Computed values

α-cristobalite SiO₂(101) slab with single (Q3) silanols at a coverage of 4.9 nm⁻², O atom (in C6H19AlHfN3O2; bonded to Al and Hf) of the adsorbed product of the step Al-O-H* + Hf(NMe2)4 → Al-O-Hf(NMe2)3* + HNMe2 (earlier: AlMe3 monomer binds at O-H and loses Me as CH4, then H2O replaces the grafted group's Me with OH, releasing CH4 (twice)), surface coverage 0.61 nm⁻²
functional: r2SCAN ΔSCF on r2SCAN+rVV10 geometries
remark: its lab check passed, but had no case like this; the product may have lower forms
core-level O 1s binding energy (from the vacuum level of the adsorbate-free surface, calibrated to one measured line): 536.01 eV
core-level O 1s binding-energy shift (relative to the substrate's own line): -1.97 eV
initial-state part of the O 1s shift (relative to the substrate's own line): -1.20 eV
final-state (screening) part of the O 1s shift (relative to the substrate's own line): -0.77 eV

hydroxyl-covered monoclinic HfO₂(1̄11) with OH densities of 2.3 nm⁻² (terminal) and 2.3 nm⁻² (bridging), surface O atom (bonded to H and Hf, and to Al of the adsorbate; donating an H bond to O; level with the adsorbate-free surface's top heavy atom) beside intact adsorbed AlMe2Cl, surface coverage 0.76 nm⁻²
functional: HSE06 ΔSCF on r2SCAN+rVV10 geometries
remark: its lab check passed, but had no case like this
core-level O 1s binding energy (from the vacuum level of the adsorbate-free surface, calibrated to one measured line): 536.79 eV
core-level O 1s binding-energy shift (relative to the substrate's own line): 1.60 eV

amorphous Al₂O₃ with 7.2 OH groups/nm², surface O atom (bonded to H and Al, and to Al of the adsorbate; 0.1 Å below the adsorbate-free surface's top heavy atom) beside intact adsorbed AlMe3, surface coverage 0.90 nm⁻²
functional: PBEsol ΔSCF on r2SCAN+rVV10 geometries
remark: its lab check passed, but had no case like this; one small patch, and a learned potential made the glass; the surface is metastable, as it has a lower form; at best metastable, as a reacted form is lower; a bond of the surface opens
core-level O 1s binding energy (from the vacuum level of the adsorbate-free surface, calibrated to one measured line): 537.55 eV
core-level O 1s binding-energy shift (relative to the substrate's own line): 1.51 eV